Computed values

amorphous Ga-Zn-O with Ga:Zn = 1:1, Ga atom (bonded to 4 O; 3.78 Å from the defect) at interstitial H (charge -1; as a hydroxyl; nearest metals Zn at 2.4 Å, Ga at 2.4 Å, Zn at 2.4 Å, Zn at 2.6 Å and Ga at 3.2 Å); HSE06 on r2SCAN geometries (remark: such values missed their lab check; a learned potential made the glass; metals trap two of the electrons; includes a lasting rearrangement of the glass); ⁷¹Ga NMR quadrupolar coupling parameter C_Q -14.6 MHz
one Sb interstitial in phosphorus-doped silica glass with one P per eight Si, most stable site in each amorphous cell, cell-averaged; DFT-r2SCAN (remark: not checked against measurements; the glass is a bond-switching model); E(+3/+2) - E_VBM 0.82 eV; E(+2/+1) - E_VBM 1.68 eV; E(+1/0) - E_VBM 2.94 eV; E(0/-1) - E_VBM 4.13 eV
ScI3* + H* → ScI2* + HI* on Al/Sc-terminated Al3Sc(111) with 10.3 H·nm⁻² preadsorbed, surface cell area 1.16 nm²; harmonic transition-state theory on optB88-vdW//rev-vdW-DF2 (remark: the same calculation in rev-vdW-DF2 missed its lab check on clean surfaces' barriers; the path's real top is probably higher; only an estimate, as no saddle converged; may be too fast, as any rise to the separated fragments isn't counted); log10(kf/s⁻¹) at 200 °C, per site at unit coverages -11.8; log10(kf/s⁻¹) at 300 °C, per site at unit coverages -7.2; log10(kf/s⁻¹) at 400 °C, per site at unit coverages -3.9
amorphous In-Zn-O with In:Zn = 1:5, O atom (of those within 4 Å) whose 1s level changes most at an O vacancy holding one H (charge +1); DFT-r2SCAN (remark: such values missed their lab check; a learned potential made the glass; some sites include a lasting rearrangement of the glass); 19-site mean of the magnitude of C_Q = eQV_zz/h for O-17 2.82 MHz; ¹⁷O C_Q magnitude (min of 19 sites) 1.20 MHz; greatest magnitude of C_Q = e²qQ/h for ¹⁷O among 19 sites 5.55 MHz; 1σ variation over 19 sites in the unsigned ¹⁷O NMR quadrupolar coupling C_Q 1.37 MHz; average absolute ¹⁷O quadrupole coupling constant C_Q for the 4 sites where O is bonded to 2 In and 2 Zn 2.42 MHz; average absolute ¹⁷O quadrupole coupling constant C_Q for the 5 sites where O is bonded to 1 In and 3 Zn 2.70 MHz
a-InGaZnO4 terminated by OH at an areal density of 6.9 nm⁻², band of the Mo-O stretch of OH bonded to Mo (mixed with the bend of OH bonded to Ga; Mo-O stretch of O bonded to Ga and Mo; one mode per cell) at the reacting site after the step O-MoO2Cl* + H2O → O-MoO2(OH)* + HCl (earlier: MoO2Cl2 binds at O-H and loses Cl as HCl), cell area 1.2 nm²; rev-vdW-DF2 (remark: such values missed their lab check in r2SCAN+rVV10; one small patch, and a learned potential made the glass; the product may have lower forms); harmonic vibrational frequency 786 cm^-1
MgZn3Se4 (No. 215), silver interstitial (Ag_i), alloy with ordered site occupancies, growth conditions best suited to forming the defect, μ_Ag − μ_Ag(elemental) = 0 eV; r2SCAN with HSE06 band edges + a hydrogenic model with r2SCAN's band mass (remark: a lower state may be missing; not checked against measurements); formation energy at the VBM for charge state 0 2.74 eV
B4 zinc oxide, defect pair of a substitutional copper impurity at the zinc site and a substitutional silicon impurity at the zinc site (Cu_Zn–Si_Zn), charge state +2, C1 symmetry; RPBE at r2SCAN's lattice; interatomic distance d_Si–O from the defect Si, averaged over 4 adjacent O atoms 1.667 angstrom
aqueous species Zn(C5H10NO2S)(H2O)3⁺, octahedral, singlet, ligand bound by 1 amine N, 1 carboxyl O and 1 thioether S; ligand, in any protonation state: L-methioninate; ωB97M-V/SMD//B3LYP-D4 with no outer waters; HOMO eigenvalue -9.180 eV; E_LUMO (possibly a diffuse state) 0.390 eV; continuum solvation energy -401.4 kJ/mol; magnitude of the dipole moment with the center of mass as origin 19.24 D
Ta(CH3)3ClF + HF → Ta(CH3)3F2 + HCl (gas-phase protonolysis); PW6B95-D3(BJ)//ωB97X-D3(BJ) (remark: the same calculation in ωB97M-V missed its lab check on activation energies); enthalpy of the singlet transition state relative to the separated reactants at 298 K 20.1 kJ/mol
decomposition of SiH2Cl2* to SiHCl2* + H* over silicon-terminated TaSi2(10-12) with preadsorbed bromine (7.9 atoms/nm²), surface cell area 1.53 nm²; harmonic transition-state theory on r2SCAN+rVV10//rev-vdW-DF2 (remark: the same calculation in rev-vdW-DF2 missed its lab check on clean surfaces' barriers; the layer has a lower arrangement that the search missed; the surface itself rearranges; the layer rearranges into a higher form than its reference, and a lower one may exist; may include a further rebuilding of the surface; the barrier may be far too high, as the top wasn't joined to the reactant; no saddle, as the path falls straight to the products); log10 γ (reaction probability per gas-phase collision with the surface, no blocking by the layer, 300 °C) -16.4
bare Ge(100), with buckled dimers (p(2×2)), Pt atom (in C8H13Pt; bonded to 7 C, and to Ge of the surface) of reacted Pt(MeCp)Me3 (split into C8H13Pt (on Ge) and CH3 (on Ge)), coverage 0.78 per nm²; HSE06 ΔSCF on r2SCAN+rVV10 geometries (remark: its lab check passed, but had no case like this; its calibration, in a metal, may not carry over; other products may be lower; less sure for a transition metal in a compound); EB(Pt 4f7/2) (adsorbate-free surface E_vac = 0, calibrated to one experimental line) 78.00 eV
tetragonal SrTiO3 (I4/mcm), Hg on Ti's site, charge -1, spin 1/2, about C1 symmetry, nucleus: Ti with 6 O at 1.87 to 2.08 Å, 3.93 Å from the atom with the most spin; r2SCAN on HSE06 geometries (remark: this charge is never the stable one; some of the distortion may be the host's own); quadrupole coupling constant eQV_zz/h for titanium-47 -20.5 MHz; local spin population from Voronoi analysis 0.014 electrons
Fe in place of Ti paired with a vacancy of O at the 180° domain wall on (100) in tetragonal PbTiO3, with a and b clamped to SrTiO3, charge +1, defect at (0.5, 0.5, 0.5) and (0, 0.5, 0.5) of the non-polar parent's cell, one defect per 65 Å² of wall, wall moving held flat; r2SCAN+rVV10 (remark: not checked against measurements; uncorrected for its images' field, which can attract the wall); activation energy of the single wall step that crosses the defect, taken in the easier direction 0.095 eV
polar orthorhombic (Pca21) Hf0.5Zr0.5O2 with Ga on 3.12% of the cation sites, Sc on 3.12% of the cation sites and compensating vacancies on 1.56% of the O sites, stress-free, one quasi-random Hf15Zr15GaScO63 cell; DFT (LDA) (remark: not checked against measurements); polycrystalline bulk modulus in the Hill approximation 226 GPa; shear modulus (Voigt–Reuss–Hill average) 103 GPa
clean NiSi(010) slab (Miller indices referred to the Pnma cell with b shortest), C atom (bonded to 2 H, N and C; one of 4 alike) of intact adsorbed Hf(NEtMe)4, 0.44 nm⁻² coverage; r2SCAN ΔSCF on r2SCAN+rVV10 geometries (remark: its lab check passed, but had no case like this; the thin slab distorts; the surface is metastable, as it has a lower form; the hole is probably overscreened in this small cell; a charge-transfer final state, so the main line may lie higher); BE(C 1s) relative to the Fermi edge with single-line experimental calibration 286.41 eV
intermediate of the gas-phase oxidative addition Rh(hfac)(CO) + HCl → RhH(hfac)Cl(CO), singlet, with both the old and the new bonds; hfac: hexafluoroacetylacetonate; ωB97M-V//ωB97X-D3(BJ) (remark: not checked against measurements); ΔH(298 K) relative to separated reactants -66.1 kJ/mol